Calculated properties

Compound, Symmetry, System, Method, Remark, Result
hexagonal TaMoS4, "P-6m2, No. 187", (0001)-plane biaxial strain: +1.2%, DFT (LDA), -, density of states within about 0.2 eV of the Fermi level 0.402 states/eV per atom
hexagonal VReS2Te2, "P-6m2, No. 187", with the lattice vectors of NbReS2Te2, DFT-PBEsol, -, density of states within about 0.2 eV of the Fermi level 0.623 states/eV per atom; spin polarisation near the Fermi level -22.06 %; largest spin moment on one atom 1.006 μB
hexagonal IrCu, "P-6m2, No. 187", (0001)-plane biaxial strain: +2.25%, DFT (r2SCAN), -, "density of states within about 0.2 eV of the Fermi level 1.278 states/eV per atom; mean Fermi velocity 2.825 10⁵ m/s; energy relative to the unstrained cell 20.31 meV/atom; mean in-plane stress, positive in tension 10.11 GPa"
ScAg2, I4/mmm, +1% uniaxial strain along [110], r²SCAN+rVV10, -, density of states within about 0.2 eV of the Fermi level 0.386 states/eV per atom
hexagonal ordered Ta0.5Nb0.5C, "P-6m2, No. 187", (11-20)-plane biaxial strain: +1.2%, DFT-PBE, -, "density of states within about 0.2 eV of the Fermi level 0.856 states/eV per atom; mean Fermi velocity 3.262 10⁵ m/s; energy relative to the unstrained cell 6.592 meV/atom; mean in-plane stress, positive in tension 7.362 GPa"
orthorhombic FeCoPtNi, "Pmmm, No. 47", (001)-plane biaxial strain: +2%, DFT-PBE, -, "density of states within about 0.2 eV of the Fermi level 0.753 states/eV per atom; spin polarisation near the Fermi level -55.11 %; largest spin moment on one atom 2.930 μB; energy relative to the unstrained cell 9.416 meV/atom; mean in-plane stress, positive in tension 5.693 GPa"
orthorhombic Ba3LaPb2, "Immm, No. 71", -, DFT (r2SCAN), -, density of states within about 0.2 eV of the Fermi level 0.844 states/eV per atom
trigonal Ni2Al3, "P-3m1, No. 164", with the lattice vectors of Pt2Al3, DFT (r2SCAN), -, density of states within about 0.2 eV of the Fermi level 0.269 states/eV per atom
tetragonal InBi (indium bismuthide), "P4/nmm, No. 129", (001)-plane biaxial strain: +1.5%, DFT (LDA), -, density of states within about 0.2 eV of the Fermi level 0.315 states/eV per atom
cubic Fe3PdN, "Pm-3m, No. 221", (001)-plane biaxial strain: +2.4%, LAK, -, density of states within about 0.2 eV of the Fermi level 0.525 states/eV per atom; spin polarisation near the Fermi level -88.11 %; largest spin moment on one atom 3.102 μB
trigonal NaInB2C2, "P-3m1, No. 164", at 3 GPa, revTPSS, -, density of states within about 0.2 eV of the Fermi level 0.209 states/eV per atom
rhombohedral RuNi, "R-3m, No. 166", "(0001) in-plane biaxial strain of +1.6%, no out-of-plane cell relaxation", DFT (LDA), -, density of states within about 0.2 eV of the Fermi level 1.315 states/eV per atom; mean Fermi velocity 3.784 10⁵ m/s; energy relative to the unstrained cell 12.98 meV/atom
hexagonal NbSe2 (niobium diselenide), "P6_3/mmc, No. 194", -, r²SCAN+rVV10, -, density of states within about 0.2 eV of the Fermi level 0.881 states/eV per atom
orthorhombic AgIn, "Cmmm, No. 65", -, RPBE, -, density of states within about 0.2 eV of the Fermi level 0.279 states/eV per atom; mean Fermi velocity 12.21 10⁵ m/s
cubic Rh2P (dirhodium phosphide), "Fm-3m, No. 225", with the lattice vectors of Rh2As, DFT-PBEsol, -, density of states within about 0.2 eV of the Fermi level 0.373 states/eV per atom; mean Fermi velocity 7.544 10⁵ m/s; shear modulus (Hill average) 60.51 GPa; Young's modulus (Hill average) 159.6 GPa; elastic constant C11 337.6 GPa; elastic constant C12 51.65 GPa
trigonal ordered SnS0.5Te1.5, "P3m1, No. 156", -, rev-vdW-DF2, -, density of states within about 0.2 eV of the Fermi level 0.533 states/eV per atom
cubic CdAs, "Fm-3m, No. 225", -, LAK, -, density of states within about 0.2 eV of the Fermi level 0.574 states/eV per atom; mean Fermi velocity 8.406 10⁵ m/s
monoclinic PtCu2Al, "P2/m, No. 10", -, DFT-PBEsol, -, density of states within about 0.2 eV of the Fermi level 0.332 states/eV per atom; mean Fermi velocity 6.616 10⁵ m/s
Ag2Hg, I4/mmm, -, DFT-PBE, -, density of states within about 0.2 eV of the Fermi level 0.287 states/eV per atom; mean Fermi velocity 11.87 10⁵ m/s; energy relative to the P6/mmm structure -56.99 meV/atom
tetragonal Cu3Se2, "P-42_1m, No. 113", -, DFT-PBE, -, density of states within about 0.2 eV of the Fermi level 0.832 states/eV per atom
A15 trivanadium silicide, -, -, WC, "doubtful: the average over energy may be far from the value at the Fermi level itself, and can even change the other way", density of states within about 0.2 eV of the Fermi level 1.541 states/eV per atom
orthorhombic SrTaP2Cl, "Ima2, No. 46", (001)-plane biaxial strain: +2.4%, DFT-PBEsol, doubtful, density of states within about 0.2 eV of the Fermi level 0.120 states/eV per atom
ScP, Fm-3m, on the lattice of ScAs, DFT (r2SCAN), -, density of states within about 0.2 eV of the Fermi level 0.095 states/eV per atom
hexagonal Hf2NbMoN4, "P-6m2, No. 187", (0001)-plane biaxial strain: +1%, DFT-PBEsol, -, "density of states within about 0.2 eV of the Fermi level 0.446 states/eV per atom; energy relative to the unstrained cell 3.912 meV/atom; mean in-plane stress, positive in tension 5.841 GPa"